{"formula": "ScBaB2O6", "sg": "R-3", "case": "Si at the B position (Si_B), 1 in 8", "xc": "DFT-PBEsol", "substitution energy E_sub [eV]": -1.42}
{"formula": "Os2GdSi2", "sg": "I4/mmm", "case": "Mo at the Os position (Mo_Os), 1 in 10", "xc": "DFT-HSE06", "substitution energy E_sub [eV]": 1.47}
{"formula": "L12 Fe3Ge", "case": "Mn at the Fe position (Mn_Fe), 1 in 24", "xc": "DFT-PBEsol", "remark": "doubtful: the reference from which the result counts may be unsound", "substitution energy E_sub [eV]": -0.04}
{"formula": "In5ZnCa", "sg": "P4/mmm", "case": "Sn at the Zn position (Sn_Zn), 1 in 4", "xc": "DFT-r2SCAN", "substitution energy E_sub [eV]": 0.52}
{"formula": "Cs2NaNbOF5", "sg": "I4mm", "case": "V substituting for Nb, 1 in 4", "xc": "DFT-PBEsol", "substitution energy E_sub [eV]": -1.11}
{"formula": "Sc4BiAsSe2", "sg": "P2/m", "case": "S substituting for Se (site 2 of 2), 1 in 8", "xc": "DFT (LDA)", "remark": "doubtful: it includes the strain energy of another functional's geometry", "substitution energy E_sub [eV]": -0.84}
{"formula": "ordered WSSe0.5Te0.5", "sg": "P3m1", "case": "As at the Te position (As_Te) (site 2 of 2), 1 in 6", "xc": "DFT-HSE06", "remark": "doubtful: it includes the strain energy of another functional's geometry", "substitution energy E_sub [eV]": 0.24}
{"formula": "Nb2BGe", "sg": "P63/mmc", "case": "Ga at the Ge position (Ga_Ge), 1 in 8", "xc": "DFT-PBEsol", "remark": "doubtful", "substitution energy E_sub [eV]": 0.28}
{"formula": "Ti6C5F", "sg": "C2/m", "case": "O at the C position (O_C) (site 2 of 3), 1 in 20", "xc": "BEEF-vdW", "remark": "doubtful: it includes the strain energy of another functional's geometry", "substitution energy E_sub [eV]": -3.37}
{"formula": "Sr4HgPb2", "sg": "R-3m", "case": "Sc substituting for Sr (7-fold site), 1 in 16", "xc": "MACE-MPA-0 (machine-learned potential)", "substitution energy E_sub [eV]": 1.22}
{"formula": "In3Pt2", "sg": "P-3m1", "case": "Mg at the In position (Mg_In) (6-fold site), 1 in 18", "xc": "DFT-PBEsol", "remark": "doubtful", "substitution energy E_sub [eV]": -0.78}
{"formula": "ordered Hg0.25Zn0.75Te", "sg": "Pmm2", "case": "As at the Te position (As_Te) (next to 2 Hg and 2 Zn), 1 in 16", "xc": "DFT-r2SCAN", "remark": "doubtful", "substitution energy E_sub [eV]": 0.98}
{"formula": "ZrTiSe4", "sg": "P2/m", "case": "N substituting for Se (next to 2 Ti and 1 Zr), 1 in 16", "xc": "rVV10", "substitution energy E_sub [eV]": 0.38}
{"formula": "Ru2YGeP", "sg": "I4mm", "case": "Cu at the Ru position (Cu_Ru), 1 in 10", "xc": "MACE-MPA-0 (machine-learned potential)", "substitution energy E_sub [eV]": 1.13}
{"formula": "In2Zn", "sg": "Fm-3m", "case": "Tl at the In position (Tl_In), 1 in 16", "xc": "DFT-HSE06", "remark": "doubtful: it includes the strain energy of another functional's geometry", "substitution energy E_sub [eV]": 0.24}
{"formula": "HgLiCsTe2", "sg": "I-4m2", "case": "Mn at the Li position (Mn_Li), 1 in 5", "xc": "DFT-PBEsol", "substitution energy E_sub [eV]": 2.62}